Relaxed structures from a DFT study of the reaction O-H* + InCp → O-In* + CpH (first ligand exchange) on hydroxylated wurtzite ZnO(0001), with 5.6 bridging OH per nm²

They can include metastable forms and reference structures, such as a clean host or a free molecule. Learned potentials proposed many of the starting structures, and made any amorphous part.

A slab (C5H17InO54Zn48), relaxed in r2SCAN+rVV10 with the first 54 atoms held:
125
Lattice="11.174 0 0 -5.587 9.677 0 0 0 27.5" pbc="T T F"
H 0.863 1.576 6
H 6.45 1.576 6
H 0.863 4.802 6
H 6.45 4.801 6
H 0.863 8.027 6
H 6.45 8.027 6
O 0.86 1.577 6.964
O 6.447 1.577 6.964
O 3.672 3.197 6.997
O 9.259 3.197 6.997
O 0.86 4.803 6.964
O 6.447 4.803 6.964
O -1.915 6.423 6.997
O 3.672 6.423 6.997
O 0.86 8.028 6.964
O 6.447 8.029 6.964
O -1.915 9.648 6.997
O 3.672 9.649 6.997
Zn 4.475 1.585 7.592
Zn 10.062 1.585 7.592
Zn 1.898 3.19 7.625
Zn 7.486 3.19 7.625
Zn -1.112 4.81 7.592
Zn 4.475 4.81 7.592
Zn -3.689 6.416 7.625
Zn 1.899 6.416 7.625
Zn -1.112 8.036 7.592
Zn 4.475 8.036 7.592
Zn -3.689 9.642 7.625
Zn 1.898 9.642 7.625
O 4.606 1.587 9.586
O 10.193 1.587 9.586
O 1.751 3.179 9.559
O 7.339 3.179 9.559
O -0.981 4.812 9.586
O 4.606 4.812 9.586
O 1.752 6.405 9.559
O 7.339 6.405 9.559
O -0.981 8.038 9.586
O 4.606 8.038 9.586
O -3.836 9.63 9.559
O 1.751 9.63 9.559
Zn 3.638 3.2 10.166
Zn 9.225 3.2 10.166
Zn -1.949 6.425 10.166
Zn 3.638 6.425 10.166
Zn -1.949 9.651 10.166
Zn 3.638 9.651 10.166
Zn 0.864 1.565 10.272
Zn 6.451 1.565 10.272
Zn 0.864 4.791 10.272
Zn 6.451 4.79 10.272
Zn 0.864 8.016 10.272
Zn 6.451 8.016 10.272
O 3.618 3.164 12.129
O 9.206 3.229 12.133
O 3.586 6.403 12.133
O -1.988 6.451 12.134
O -1.991 9.61 12.136
O 3.581 9.657 12.139
O 0.868 1.565 12.213
O 6.484 1.596 12.241
O 0.886 4.775 12.24
O 6.462 4.813 12.214
O 6.429 8.022 12.209
O 0.89 8.028 12.258
Zn 4.562 1.539 12.697
Zn 10.139 1.594 12.698
Zn 4.56 4.795 12.699
Zn -1.03 4.852 12.722
Zn 4.534 8.03 12.705
Zn -1.021 8.027 12.803
Zn 1.809 3.146 12.901
Zn 7.396 3.231 12.906
Zn 1.785 6.393 12.931
Zn 7.366 6.431 12.914
Zn -3.82 9.62 12.9
Zn 1.782 9.655 12.948
O 4.577 1.46 14.636
O 10.097 1.637 14.631
O 4.528 4.75 14.63
O 4.434 8.027 14.635
O -1.021 4.941 14.668
O -0.969 8.026 14.755
O 1.866 3.069 14.901
O 7.448 3.309 14.907
O 7.327 6.453 14.873
O -3.879 9.607 14.86
O 7.367 0.055 15.005
O 1.789 6.309 14.96
Zn 9.306 0.008 15.347
Zn 3.771 3.101 15.319
Zn -1.824 3.287 15.33
Zn 6.359 1.727 15.398
Zn 0.784 4.656 15.394
Zn 3.713 6.369 15.352
Zn -1.995 9.61 15.357
Zn 0.685 1.529 15.548
Zn -1.983 6.444 15.485
Zn 0.86 8.013 15.489
Zn 6.224 8.026 15.548
Zn 6.284 4.858 15.556
O 5.371 3.071 16.666
O -0.202 3.293 16.66
O 5.294 6.391 16.687
O 5.294 9.666 16.692
O -1.677 9.489 17.279
O 0.752 7.783 17.44
H 5.255 2.883 17.602
H -0.291 3.422 17.609
H 5.193 6.38 17.643
H 5.21 9.663 17.65
In -1.393 7.419 17.842
H 0.969 8.587 17.927
H 3.397 0.276 17.952
H -3.868 7.523 19.99
C -2.96 8.101 20.092
H 1.901 0.502 20.177
C -1.626 7.552 20.164
C -2.861 9.479 20.207
C 4.096 0.146 20.388
C -0.737 8.66 20.383
H 4.482 1.149 20.507
H -1.406 6.529 20.451
H 0.33 8.58 20.535

A slab (C5H17InO54Zn48), relaxed in r2SCAN+rVV10 with the first 54 atoms held:
125
Lattice="11.174 0 0 -5.587 9.677 0 0 0 27.5" pbc="T T F"
H 0.863 1.576 6
H 6.45 1.576 6
H 0.863 4.802 6
H 6.45 4.801 6
H 0.863 8.027 6
H 6.45 8.027 6
O 0.86 1.577 6.964
O 6.447 1.577 6.964
O 3.672 3.197 6.997
O 9.259 3.197 6.997
O 0.86 4.803 6.964
O 6.447 4.803 6.964
O -1.915 6.423 6.997
O 3.672 6.423 6.997
O 0.86 8.028 6.964
O 6.447 8.029 6.964
O -1.915 9.648 6.997
O 3.672 9.649 6.997
Zn 4.475 1.585 7.592
Zn 10.062 1.585 7.592
Zn 1.898 3.19 7.625
Zn 7.486 3.19 7.625
Zn -1.112 4.81 7.592
Zn 4.475 4.81 7.592
Zn -3.689 6.416 7.625
Zn 1.899 6.416 7.625
Zn -1.112 8.036 7.592
Zn 4.475 8.036 7.592
Zn -3.689 9.642 7.625
Zn 1.898 9.642 7.625
O 4.606 1.587 9.586
O 10.193 1.587 9.586
O 1.751 3.179 9.559
O 7.339 3.179 9.559
O -0.981 4.812 9.586
O 4.606 4.812 9.586
O 1.752 6.405 9.559
O 7.339 6.405 9.559
O -0.981 8.038 9.586
O 4.606 8.038 9.586
O -3.836 9.63 9.559
O 1.751 9.63 9.559
Zn 3.638 3.2 10.166
Zn 9.225 3.2 10.166
Zn -1.949 6.425 10.166
Zn 3.638 6.425 10.166
Zn -1.949 9.651 10.166
Zn 3.638 9.651 10.166
Zn 0.864 1.565 10.272
Zn 6.451 1.565 10.272
Zn 0.864 4.791 10.272
Zn 6.451 4.79 10.272
Zn 0.864 8.016 10.272
Zn 6.451 8.016 10.272
O 3.619 3.157 12.133
O 9.205 3.23 12.132
O 3.591 6.403 12.133
O -1.987 6.453 12.132
O -1.99 9.609 12.137
O 3.584 9.661 12.14
O 0.87 1.567 12.214
O 6.478 1.598 12.244
O 0.886 4.773 12.238
O 6.461 4.81 12.212
O 6.429 8.025 12.208
O 0.887 8.029 12.259
Zn 4.559 1.534 12.715
Zn 10.141 1.6 12.698
Zn 4.559 4.79 12.699
Zn -1.03 4.853 12.721
Zn 4.534 8.031 12.704
Zn -1.025 8.027 12.809
Zn 1.809 3.148 12.906
Zn 7.397 3.232 12.907
Zn 1.787 6.391 12.921
Zn 7.365 6.43 12.903
Zn -3.818 9.621 12.901
Zn 1.784 9.658 12.94
O 10.102 1.655 14.632
O 4.527 4.738 14.631
O 4.435 8.032 14.636
O 4.572 1.437 14.66
O -1.02 4.953 14.663
O -0.975 8.022 14.763
O 1.864 3.075 14.908
O 7.451 3.31 14.908
O 1.799 6.311 14.944
O 7.315 6.45 14.858
O -3.884 9.605 14.86
O 7.376 0.06 14.996
Zn 9.316 0.02 15.338
Zn 3.77 3.091 15.329
Zn -1.821 3.304 15.341
Zn 3.718 6.364 15.34
Zn 6.365 1.728 15.398
Zn 0.783 4.673 15.406
Zn -1.995 9.587 15.393
Zn 0.69 1.536 15.536
Zn -2.001 6.442 15.482
Zn 0.872 8.023 15.458
Zn 6.225 8.021 15.535
Zn 6.284 4.856 15.553
O 10.886 0.01 16.7
O 5.373 3.067 16.668
O -0.21 3.331 16.671
O 5.295 6.393 16.683
O 0.608 7.712 17.357
O -1.956 9.467 17.361
H 10.735 0.045 17.649
H 5.254 2.872 17.602
H -0.307 3.516 17.611
H 5.189 6.369 17.638
H 2.798 0.077 17.748
In -1.444 7.353 17.873
H 1.086 8.113 18.095
C -1.425 7.481 20.193
H -0.779 9.626 20.248
C -0.638 6.273 20.349
C -0.507 8.581 20.294
H -1.039 5.27 20.382
H -2.482 7.549 20.425
C 0.772 8.062 20.44
C 0.689 6.641 20.472
H 1.681 8.642 20.532
H 1.527 5.965 20.566

A slab (C5H17InO54Zn48), relaxed in r2SCAN+rVV10 with the first 54 atoms held:
125
Lattice="11.174 0 0 -5.587 9.677 0 0 0 27.5" pbc="T T F"
H 0.863 1.576 6
H 6.45 1.576 6
H 0.863 4.802 6
H 6.45 4.801 6
H 0.863 8.027 6
H 6.45 8.027 6
O 0.86 1.577 6.964
O 6.447 1.577 6.964
O 3.672 3.197 6.997
O 9.259 3.197 6.997
O 0.86 4.803 6.964
O 6.447 4.803 6.964
O -1.915 6.423 6.997
O 3.672 6.423 6.997
O 0.86 8.028 6.964
O 6.447 8.029 6.964
O -1.915 9.648 6.997
O 3.672 9.649 6.997
Zn 4.475 1.585 7.592
Zn 10.062 1.585 7.592
Zn 1.898 3.19 7.625
Zn 7.486 3.19 7.625
Zn -1.112 4.81 7.592
Zn 4.475 4.81 7.592
Zn -3.689 6.416 7.625
Zn 1.899 6.416 7.625
Zn -1.112 8.036 7.592
Zn 4.475 8.036 7.592
Zn -3.689 9.642 7.625
Zn 1.898 9.642 7.625
O 4.606 1.587 9.586
O 10.193 1.587 9.586
O 1.751 3.179 9.559
O 7.339 3.179 9.559
O -0.981 4.812 9.586
O 4.606 4.812 9.586
O 1.752 6.405 9.559
O 7.339 6.405 9.559
O -0.981 8.038 9.586
O 4.606 8.038 9.586
O -3.836 9.63 9.559
O 1.751 9.63 9.559
Zn 3.638 3.2 10.166
Zn 9.225 3.2 10.166
Zn -1.949 6.425 10.166
Zn 3.638 6.425 10.166
Zn -1.949 9.651 10.166
Zn 3.638 9.651 10.166
Zn 0.864 1.565 10.272
Zn 6.451 1.565 10.272
Zn 0.864 4.791 10.272
Zn 6.451 4.79 10.272
Zn 0.864 8.016 10.272
Zn 6.451 8.016 10.272
O 3.613 3.158 12.14
O 9.201 3.222 12.123
O 3.585 6.406 12.139
O -1.989 6.458 12.124
O -1.986 9.616 12.134
O 3.585 9.665 12.142
O 0.872 1.563 12.22
O 6.474 1.597 12.247
O 0.9 4.773 12.235
O 6.453 4.804 12.21
O 6.423 8.024 12.206
O 0.897 8.026 12.257
Zn 4.557 1.538 12.727
Zn 10.142 1.602 12.707
Zn -1.026 4.847 12.682
Zn 4.553 4.793 12.707
Zn 4.53 8.033 12.711
Zn -1.017 8.032 12.792
Zn 1.804 3.147 12.92
Zn 7.4 3.232 12.907
Zn 1.784 6.39 12.943
Zn 7.36 6.425 12.889
Zn -3.81 9.612 12.897
Zn 1.784 9.659 12.944
O 10.113 1.673 14.642
O 4.512 4.752 14.64
O -1.014 4.946 14.603
O 4.433 8.045 14.645
O 4.565 1.45 14.677
O -0.96 8.039 14.737
O 7.316 6.436 14.838
O 1.842 3.065 14.936
O 7.458 3.314 14.901
O -3.858 9.575 14.858
O 7.379 0.071 14.999
O 1.784 6.316 14.981
Zn 9.319 0.038 15.345
Zn 3.759 3.105 15.338
Zn 6.369 1.743 15.386
Zn -1.817 3.325 15.366
Zn 0.754 4.672 15.431
Zn -1.988 6.425 15.414
Zn 3.713 6.38 15.358
Zn -1.977 9.581 15.417
Zn 0.708 1.5 15.504
Zn 0.865 8.029 15.481
Zn 6.234 8.004 15.533
Zn 6.283 4.855 15.565
O 10.907 0.044 16.693
O 5.384 3.098 16.664
O -0.284 3.453 16.723
O 5.313 6.413 16.678
O 0.677 7.931 17.438
O -1.883 9.433 17.392
H 10.775 0.136 17.64
H 5.293 2.955 17.611
H -0.514 3.818 17.587
H 5.269 6.416 17.638
H 2.887 0.048 17.81
In -1.418 7.261 17.758
H 0.808 8.786 17.862
H 6.927 4.957 19.4
H -1.9 3.689 19.509
C 7.881 5.419 19.614
C -2.049 4.751 19.66
C -1.049 5.684 19.942
C -3.082 6.774 19.871
H -3.838 7.542 19.954
H 0.003 5.485 20.088
C -1.671 6.974 20.063
H -1.216 7.848 20.513

A slab (C5H17InO54Zn48), relaxed in r2SCAN+rVV10 with the first 54 atoms held:
125
Lattice="11.174 0 0 -5.587 9.677 0 0 0 27.5" pbc="T T F"
H 0.863 1.576 6
H 6.45 1.576 6
H 0.863 4.802 6
H 6.45 4.802 6
H 0.863 8.027 6
H 6.45 8.027 6
O 0.86 1.577 6.964
O 6.447 1.577 6.964
O 3.672 3.197 6.997
O 9.259 3.197 6.997
O 0.86 4.803 6.964
O 6.447 4.803 6.964
O -1.915 6.423 6.997
O 3.672 6.423 6.997
O 0.86 8.028 6.964
O 6.447 8.029 6.964
O -1.915 9.648 6.997
O 3.672 9.648 6.997
Zn 4.475 1.585 7.592
Zn 10.062 1.585 7.592
Zn 1.898 3.19 7.626
Zn 7.486 3.19 7.626
Zn -1.112 4.81 7.592
Zn 4.475 4.81 7.592
Zn -3.688 6.416 7.626
Zn 1.898 6.416 7.626
Zn -1.112 8.036 7.592
Zn 4.475 8.036 7.592
Zn -3.688 9.642 7.626
Zn 1.898 9.642 7.626
O 4.606 1.587 9.586
O 10.193 1.587 9.586
O 1.752 3.179 9.559
O 7.339 3.179 9.559
O -0.981 4.812 9.586
O 4.606 4.812 9.586
O 1.752 6.405 9.559
O 7.339 6.405 9.559
O -0.981 8.038 9.586
O 4.606 8.038 9.586
O -3.836 9.63 9.559
O 1.752 9.63 9.559
Zn 3.638 3.2 10.166
Zn 9.225 3.2 10.166
Zn -1.949 6.425 10.166
Zn 3.638 6.425 10.166
Zn -1.949 9.651 10.166
Zn 3.638 9.651 10.166
Zn 0.864 1.565 10.272
Zn 6.451 1.565 10.272
Zn 0.864 4.791 10.272
Zn 6.451 4.79 10.272
Zn 0.864 8.016 10.272
Zn 6.451 8.016 10.272
O 3.577 3.193 12.135
O 9.158 3.209 12.115
O -1.99 6.428 12.113
O 3.589 6.446 12.141
O -2.002 9.649 12.126
O 3.593 9.65 12.131
O 0.893 1.572 12.24
O 6.461 1.562 12.231
O 0.902 4.803 12.228
O 6.455 4.776 12.222
O 0.893 8.026 12.231
O 6.465 8.004 12.239
Zn 4.551 1.583 12.705
Zn 10.136 1.601 12.658
Zn -1.02 4.81 12.66
Zn 4.542 4.815 12.682
Zn -1.022 8.04 12.681
Zn 4.554 8.051 12.732
Zn 7.385 6.372 12.903
Zn -3.799 9.618 12.928
Zn 1.78 3.197 12.965
Zn 7.362 3.171 12.952
Zn 1.782 6.417 12.971
Zn 1.789 9.637 12.962
O 4.496 1.587 14.637
O 10.125 1.676 14.577
O -1.041 4.84 14.57
O 4.492 4.836 14.606
O -1.06 8.053 14.602
O 4.573 8.114 14.686
O 7.363 3.157 14.948
O 7.419 6.301 14.9
O 1.762 3.188 15.007
O 1.796 6.422 14.979
O -3.815 9.574 14.962
O 1.829 9.648 14.957
Zn 3.698 3.216 15.342
Zn 9.267 3.264 15.333
Zn -1.854 6.433 15.313
Zn 3.708 6.467 15.332
Zn 9.326 0.069 15.358
Zn 0.711 1.545 15.41
Zn -1.875 9.639 15.369
Zn 6.363 7.86 15.456
Zn 6.26 1.557 15.569
Zn 0.637 4.812 15.6
Zn 6.238 4.751 15.558
Zn 0.684 8.04 15.573
O 5.27 3.235 16.699
O -0.324 6.447 16.706
O 5.303 6.428 16.665
O -0.256 9.627 16.684
O -0.545 3.373 16.824
O 10.697 0.47 16.895
H -0.731 1.312 17.311
H 5.133 3.364 17.641
H -0.783 3.827 17.638
H 5.259 6.513 17.622
H -0.431 9.594 17.629
H -0.472 6.523 17.653
H 1.812 2.719 17.771
In -4.161 9.227 18.03
H 4.212 1.631 18.31
C 2.039 2.016 18.562
C 3.309 1.464 18.877
C 1.117 1.552 19.539
H 0.077 1.835 19.618
C 3.175 0.667 20.026
C 1.825 0.708 20.436
H 3.96 0.098 20.503
H 1.404 0.216 21.301

A slab (H11InO54Zn48), relaxed in r2SCAN+rVV10 with the first 54 atoms held:
114
Lattice="11.174 0 0 -5.587 9.677 0 0 0 27.5" pbc="T T F"
H 0.863 1.576 6
H 6.45 1.576 6
H 0.863 4.802 6
H 6.45 4.801 6
H 0.863 8.027 6
H 6.45 8.027 6
O 0.86 1.577 6.964
O 6.447 1.577 6.964
O 3.672 3.197 6.997
O 9.259 3.197 6.997
O 0.86 4.803 6.964
O 6.447 4.803 6.964
O -1.915 6.423 6.997
O 3.672 6.423 6.997
O 0.86 8.028 6.964
O 6.447 8.029 6.964
O -1.915 9.648 6.997
O 3.672 9.649 6.997
Zn 4.475 1.585 7.592
Zn 10.062 1.585 7.592
Zn 1.898 3.19 7.625
Zn 7.486 3.19 7.625
Zn -1.112 4.81 7.592
Zn 4.475 4.81 7.592
Zn -3.689 6.416 7.625
Zn 1.899 6.416 7.625
Zn -1.112 8.036 7.592
Zn 4.475 8.036 7.592
Zn -3.689 9.642 7.625
Zn 1.898 9.642 7.625
O 4.606 1.587 9.586
O 10.193 1.587 9.586
O 1.751 3.179 9.559
O 7.339 3.179 9.559
O -0.981 4.812 9.586
O 4.606 4.812 9.586
O 1.752 6.405 9.559
O 7.339 6.405 9.559
O -0.981 8.038 9.586
O 4.606 8.038 9.586
O -3.836 9.63 9.559
O 1.751 9.63 9.559
Zn 3.638 3.2 10.166
Zn 9.225 3.2 10.166
Zn -1.949 6.425 10.166
Zn 3.638 6.425 10.166
Zn -1.949 9.651 10.166
Zn 3.638 9.651 10.166
Zn 0.864 1.565 10.272
Zn 6.451 1.565 10.272
Zn 0.864 4.791 10.272
Zn 6.451 4.79 10.272
Zn 0.864 8.016 10.272
Zn 6.451 8.016 10.272
O 3.59 3.171 12.142
O 9.187 3.199 12.121
O -1.99 6.43 12.123
O 3.616 6.403 12.122
O 3.56 9.641 12.143
O -2.021 9.65 12.117
O 0.866 1.595 12.226
O 0.893 4.781 12.218
O 6.482 4.826 12.224
O 0.897 8.02 12.239
O 6.46 8.022 12.222
O 6.463 1.574 12.258
Zn 4.538 1.555 12.729
Zn 10.134 1.576 12.695
Zn -1.018 4.818 12.681
Zn 4.569 4.783 12.687
Zn 4.553 8.033 12.693
Zn -1.035 8.05 12.676
Zn 7.385 3.217 12.901
Zn 1.807 6.381 12.905
Zn -3.832 9.649 12.925
Zn 1.783 3.185 12.984
Zn 7.389 6.435 12.962
Zn 1.766 9.633 12.978
O 10.054 1.571 14.624
O 4.582 4.732 14.618
O -1.037 4.838 14.6
O 4.497 8.024 14.622
O -1.026 8.118 14.592
O 4.526 1.484 14.676
O 7.417 3.262 14.907
O 1.875 6.332 14.89
O -3.898 9.666 14.893
O 1.807 3.182 14.988
O 7.437 6.467 14.958
O 1.713 9.632 15.082
Zn 3.724 3.143 15.343
Zn -1.849 3.235 15.304
Zn 3.764 6.361 15.3
Zn -1.809 6.475 15.343
Zn 6.323 1.692 15.411
Zn 0.737 7.875 15.425
Zn -2.007 9.598 15.379
Zn 3.684 9.628 15.357
Zn 6.323 4.853 15.546
Zn 0.639 1.59 15.563
Zn 0.668 4.837 15.627
Zn 6.256 8.051 15.566
O 5.348 3.064 16.691
O -0.31 3.223 16.694
O 5.33 6.379 16.676
O -0.226 6.548 16.659
O 5.25 9.638 16.717
O -1.722 9.168 17.291
H 5.263 2.94 17.641
H -0.448 3.26 17.645
H 5.217 6.347 17.63
H 5.13 9.626 17.67
H 3.392 0.081 17.888
In -0.936 7.398 18.448

A slab (H11InO54Zn48), relaxed in r2SCAN+rVV10 with the first 54 atoms held:
114
Lattice="11.174 0 0 -5.587 9.677 0 0 0 27.5" pbc="T T F"
H 0.863 1.576 6
H 6.45 1.576 6
H 0.863 4.802 6
H 6.45 4.802 6
H 0.863 8.027 6
H 6.45 8.027 6
O 0.86 1.577 6.964
O 6.447 1.577 6.964
O 3.672 3.197 6.997
O 9.259 3.197 6.997
O 0.86 4.803 6.964
O 6.447 4.803 6.964
O -1.915 6.423 6.997
O 3.672 6.423 6.997
O 0.86 8.028 6.964
O 6.447 8.029 6.964
O -1.915 9.648 6.997
O 3.672 9.648 6.997
Zn 4.475 1.585 7.592
Zn 10.062 1.585 7.592
Zn 1.898 3.19 7.626
Zn 7.486 3.19 7.626
Zn -1.112 4.81 7.592
Zn 4.475 4.81 7.592
Zn -3.688 6.416 7.626
Zn 1.898 6.416 7.626
Zn -1.112 8.036 7.592
Zn 4.475 8.036 7.592
Zn -3.688 9.642 7.626
Zn 1.898 9.642 7.626
O 4.606 1.587 9.586
O 10.193 1.587 9.586
O 1.752 3.179 9.559
O 7.339 3.179 9.559
O -0.981 4.812 9.586
O 4.606 4.812 9.586
O 1.752 6.405 9.559
O 7.339 6.405 9.559
O -0.981 8.038 9.586
O 4.606 8.038 9.586
O -3.836 9.63 9.559
O 1.752 9.63 9.559
Zn 3.638 3.2 10.166
Zn 9.225 3.2 10.166
Zn -1.949 6.425 10.166
Zn 3.638 6.425 10.166
Zn -1.949 9.651 10.166
Zn 3.638 9.651 10.166
Zn 0.864 1.565 10.272
Zn 6.451 1.565 10.272
Zn 0.864 4.791 10.272
Zn 6.451 4.79 10.272
Zn 0.864 8.016 10.272
Zn 6.451 8.016 10.272
O 3.615 3.207 12.122
O 9.183 3.181 12.123
O -1.986 6.412 12.121
O 3.589 6.439 12.142
O -2.027 9.646 12.143
O 3.567 9.637 12.117
O 0.898 1.581 12.24
O 6.46 1.578 12.223
O 0.893 4.821 12.218
O 6.482 4.776 12.224
O 0.866 8.007 12.226
O 6.465 8.026 12.257
Zn 4.553 1.578 12.693
Zn 10.139 1.561 12.675
Zn -1.018 4.793 12.68
Zn 4.569 4.828 12.686
Zn -1.04 8.036 12.695
Zn 4.539 8.054 12.726
Zn 1.807 3.221 12.905
Zn 7.386 6.384 12.901
Zn 1.757 9.63 12.926
Zn 7.388 3.166 12.962
Zn 1.783 6.418 12.985
Zn -3.821 9.646 12.978
O 10.145 1.491 14.592
O 4.498 1.582 14.622
O -1.037 4.768 14.599
O 4.581 4.873 14.617
O -1.118 8.036 14.623
O 4.529 8.118 14.672
O 1.874 3.273 14.891
O 7.418 6.344 14.906
O 1.695 9.618 14.896
O 7.435 3.139 14.96
O 1.806 6.425 14.988
O -3.874 9.651 15.08
Zn -1.81 3.134 15.341
Zn 3.764 3.245 15.302
Zn -1.848 6.373 15.304
Zn 3.723 6.463 15.339
Zn 9.173 0.005 15.379
Zn 0.735 1.73 15.426
Zn 6.324 7.915 15.411
Zn -1.903 9.655 15.355
Zn 6.321 4.757 15.548
Zn 6.257 1.556 15.564
Zn 0.667 4.768 15.628
Zn 0.64 8.018 15.566
O -0.227 3.059 16.66
O 5.326 3.229 16.677
O -0.31 6.382 16.695
O 5.35 6.538 16.69
O -0.333 9.642 16.714
O 9.527 0.399 17.288
H 5.208 3.261 17.63
H -0.45 6.341 17.645
H 5.271 6.653 17.641
H -0.448 9.65 17.668
H 3.523 9.451 17.89
In -0.924 2.195 18.446

A slab (H11InO54Zn48), relaxed in r2SCAN+rVV10 with the first 54 atoms held:
114
Lattice="11.174 0 0 -5.587 9.677 0 0 0 27.5" pbc="T T F"
H 0.863 1.576 6
H 6.45 1.576 6
H 0.863 4.802 6
H 6.45 4.801 6
H 0.863 8.027 6
H 6.45 8.027 6
O 0.86 1.577 6.964
O 6.447 1.577 6.964
O 3.672 3.197 6.997
O 9.259 3.197 6.997
O 0.86 4.803 6.964
O 6.447 4.803 6.964
O -1.915 6.423 6.997
O 3.672 6.423 6.997
O 0.86 8.028 6.964
O 6.447 8.029 6.964
O -1.915 9.648 6.997
O 3.672 9.649 6.997
Zn 4.475 1.585 7.592
Zn 10.062 1.585 7.592
Zn 1.898 3.19 7.625
Zn 7.486 3.19 7.625
Zn -1.112 4.81 7.592
Zn 4.475 4.81 7.592
Zn -3.689 6.416 7.625
Zn 1.899 6.416 7.625
Zn -1.112 8.036 7.592
Zn 4.475 8.036 7.592
Zn -3.689 9.642 7.625
Zn 1.898 9.642 7.625
O 4.606 1.587 9.586
O 10.193 1.587 9.586
O 1.751 3.179 9.559
O 7.339 3.179 9.559
O -0.981 4.812 9.586
O 4.606 4.812 9.586
O 1.752 6.405 9.559
O 7.339 6.405 9.559
O -0.981 8.038 9.586
O 4.606 8.038 9.586
O -3.836 9.63 9.559
O 1.751 9.63 9.559
Zn 3.638 3.2 10.166
Zn 9.225 3.2 10.166
Zn -1.949 6.425 10.166
Zn 3.638 6.425 10.166
Zn -1.949 9.651 10.166
Zn 3.638 9.651 10.166
Zn 0.864 1.565 10.272
Zn 6.451 1.565 10.272
Zn 0.864 4.791 10.272
Zn 6.451 4.79 10.272
Zn 0.864 8.016 10.272
Zn 6.451 8.016 10.272
O 3.6 3.187 12.121
O 9.175 3.212 12.142
O -2.02 6.411 12.117
O 3.56 6.42 12.143
O -1.991 9.632 12.123
O 3.614 9.659 12.123
O 0.894 1.551 12.224
O 6.481 1.595 12.218
O 6.454 4.782 12.226
O 0.898 8.033 12.239
O 6.459 8.029 12.223
O 0.877 4.801 12.257
Zn 4.569 1.568 12.679
Zn 10.155 1.602 12.687
Zn -1.048 4.828 12.726
Zn 4.548 4.81 12.695
Zn -1.034 8.012 12.674
Zn 4.552 8.029 12.693
Zn 1.798 3.16 12.902
Zn 7.344 6.405 12.927
Zn 1.806 9.672 12.907
Zn 7.369 3.192 12.986
Zn 1.766 6.42 12.978
Zn -3.787 9.618 12.958
O 4.551 1.544 14.597
O 10.168 1.646 14.619
O 4.47 4.809 14.624
O -1.029 7.942 14.591
O 4.498 8.032 14.622
O -1.058 4.892 14.671
O 7.46 0.046 14.894
O 1.831 3.118 14.908
O 7.284 6.394 14.898
O 7.394 3.2 14.989
O -3.739 9.592 14.954
O 1.714 6.425 15.079
Zn 9.351 0.018 15.299
Zn 3.738 3.146 15.305
Zn -1.863 3.238 15.341
Zn -1.811 9.587 15.334
Zn 0.736 4.691 15.413
Zn 3.684 6.428 15.355
Zn -1.999 6.456 15.379
Zn 0.732 8.18 15.431
Zn 0.735 1.53 15.546
Zn 6.253 1.542 15.63
Zn 6.228 4.793 15.565
Zn 6.257 8.008 15.566
O 10.92 0 16.676
O 5.276 3.152 16.696
O -0.239 3.314 16.691
O 5.253 6.414 16.714
O -0.232 9.507 16.663
O -1.624 6.835 17.288
H 10.802 0.03 17.629
H 5.135 3.108 17.645
H -0.319 3.432 17.641
H 5.14 6.42 17.669
H -2.041 6.208 17.888
In -1.031 8.688 18.43
